With r2SCAN ΔSCF, we obtain for a metal with a share of the trapped electrons at interstitial H (charge -1; with two electrons trapped on metals) in amorphous In-Zn oxide (In:Zn = 2:1) (remark: not checked against measurements; a learned potential made the glass; without the cell's charged background, about 0.2 eV higher per unit of positive charge; most sites may ionize in a larger cell; some sites aren't minima in HSE06; most sites include a lasting rearrangement of the glass; most sites are probably less stable than at charge +1) a core-level In 3d binding-energy shift (relative to its element's mean in the defect-free film, mean over 49 sites where that is In) of -0.35 eV, a core-level In 3d binding-energy shift (relative to its element's mean in the defect-free film, lowest of 49 sites where that is In) of -1.08 eV, a core-level In 3d binding-energy shift (relative to its element's mean in the defect-free film, highest of 49 sites where that is In) of 0.17 eV, a core-level In 3d binding-energy shift (relative to its element's mean in the defect-free film, mean over the 10 sites where it's bonded to 3 O) of -0.21 eV, a core-level In 3d binding-energy shift (relative to its element's mean in the defect-free film, mean over the 32 sites where it's bonded to 4 O) of -0.37 eV and a core-level In 3d binding-energy shift (relative to its element's mean in the defect-free film, mean over the 7 sites where it's bonded to 5 O) of -0.46 eV.

Calculations on the etch step Br(g) → Br (on its neighbour Si), with the surface's Si-Si parted (the first reaction of Br• near the Si-Si dimer bond of (*Si)2(*SiF)SiF) on mono-F-terminated Si(100)-(2×1) (one F bonded to each dimer atom) (1.18 nm² cell) with RPBE//r2SCAN+rVV10 (remark: r2SCAN+rVV10 missed its lab check on barriers; a barrierless path may exist; a lower path may exist; another bond may react more easily; its electronic state is in doubt; other bonds change too; semilocal DFT tends to lower or remove radicals' barriers; the etchant has already bound at the start; the path was followed in a higher electronic state; the saddle covers only part of the step; the saddle may be that of another motion) yield a reverse barrier of 0.15 eV.

Calculations on C on Al's site next to Cl on O's site in alpha-Al2O3 [R-3c] (charge +1, spin 1/2, about C1 symmetry, nucleus: C with 3 O at 1.35 to 1.41 Å, part of the defect and with the most spin) with PBEsol on HSE06 geometries yield an isotropic ¹³C hyperfine coupling a of 544 MHz, an axial ¹³C hyperfine coupling b (A∥ = a + 2b) of 72.1 MHz and a net spin on the atom (in its Voronoi cell) of 0.643 electrons.

Calculations on the complex formed by antisite silicon on the carbon sublattice and boron at the carbon position (SiC–BC) in 4H-SiC (4H polytype, charge 0, spin 1/2, on the quasi-cubic site of C and the quasi-cubic site of C, about C1 symmetry) with DD-PBE0 on HSE06 geometries yield a net spin on all the B atoms of 0.22 electrons, a net spin on all the C atoms of 0.28 electrons and a net spin on all the Si atoms of 0.50 electrons.

With HSE06 on r2SCAN geometries, we obtain for Si_P at the P core of the 90° Shockley partial dislocation in In1 P1 [#216] (Burgers vector 1/6⟨112⟩, line along ⟨110⟩, glide plane (111), core structure: glide set, with the double-period reconstruction, one defect per 16.7 Å of line) (remark: not checked against measurements) a most stable charge state (at the core, Fermi level at mid-gap) of -1 e, a most stable charge state (in the bulk, Fermi level at mid-gap) of -1 e and a transition level above the bulk valence band (0/-1, in the bulk) of 0.14 eV.

Calculations on Zr-site co-substituted BaZrO3 perovskite (1 Ga + 1 Ta, 8-f.u. cell) (lowest arrangement found, stress-free, space group P4/m, pseudocubic axes a ≤ b ≤ c) with r2SCAN+rVV10 (remark: not checked against measurements; its symmetry isn't settled) yield a lattice constant a of 4.153 Å, a lattice constant b of 4.156 Å, a lattice constant c of 4.156 Å, a volume per formula unit of 71.72 Å³ and a mean bond angle at the anions that join octahedra of 179.9 degrees.

With r2SCAN+rVV10 with HSE06 band edges, we obtain for silver in an interstitial position (Ag_{i}) in Mg1 Se2 Zn1 [#115] (an ordered alloy) (remark: a lower state may be missing; a further charge may be stable) a highest stable charge of 1 e and a lowest stable charge of -1 e.

Calculations on a Zn atom (bonded to 4 O; 2.53 Å from the defect) at interstitial H (charge -1; as a hydroxyl; nearest metals Zn at 2.5 Å, Zn at 2.7 Å, Zn at 2.8 Å, Zn at 2.8 Å and Ga at 3.0 Å) in In-Ga-Zn oxide (amorphous, 1:1:4 metal atomic ratio) with HSE06 on r2SCAN geometries (remark: such values missed their lab check; a learned potential made the glass; metals trap two of the electrons, and in HSE06 such forms are almost never as stable as charge +1) yield a quadrupole coupling C_Q of ⁶⁷Zn of 47.9 MHz.